First-principles data

Task: estimate the r2SCAN ΔSCF on r2SCAN+rVV10 geometries result for a C atom (in a molecule with no bond to the surface; bonded to 2 H, O and C; one of 3 alike) of intact adsorbed (3-aminopropyl)triethoxysilane on low-cristobalite SiO$_{2}$ (101) facet carrying trimethylsilyloxy groups at 2.4/nm² and OH at 2.4/nm² (surface coverage 0.61 nm⁻²) (remark: its lab check passed, but had no case like this; one of several forms of this termination).
Answer: E$_{B}$(C 1s) (adsorbate-free surface E$_{vac}$ = 0, calibrated to one experimental line) 291.56 eV

Task: estimate the PBEsol ΔSCF on r2SCAN+rVV10 geometries result for a C atom (in C12H31MoN4; bonded to N and 3 C; one of 2 alike) of reacted Mo(NtBu)2(NMe2)2 (turned into C12H31MoN4 (with H from the slab, on O)) on amorphous Al2O3 with 7.2 OH per nm² (coverage 0.45 per nm²) (remark: its lab check passed, but had no case like this; one small patch, and a learned potential made the glass; the surface is metastable, as it has a lower form; other products may be lower).
Answer: E$_{B}$(C 1s) (adsorbate-free surface E$_{vac}$ = 0, calibrated to one experimental line) 291.55 eV